First-principles data

compound & space group & system & theory & bulk modulus K [GPa] \\
\hline
PdNiSe4 & P2/m & - & PET-OMat-S (machine-learned potential) & 55 \\
GeO8Si2Sn & Pm & m/n superlattice, m = 1, n = 1 & MACE-MPA-0+D3(BJ) (machine-learned potential) & 240 \\
Mn3PbSnV3 & P-6m2 & m/n superlattice, m = 1, n = 1 & PET-OMat-S (machine-learned potential) & 103 \\
CoCuFe4Ni2 & P4/mmm & m/n superlattice, m = 1, n = 1 & EAM (force field) & 136 \\
AlGaP2 & P-4m2 & 1 + 1 superlattice & WC & 83 \\
Mo2S2TeSe & R3m & 1 + 1 superlattice & r2SCAN+rVV10 & 53 \\
Sn2S2TeSe & P3m1 & 1 + 1 superlattice & PBE+D3(BJ) & 32 \\
MnNiO6Y2 & P-6m2 & m/n superlattice, m = 1, n = 1 & PET-OMat-S (machine-learned potential) & 145 \\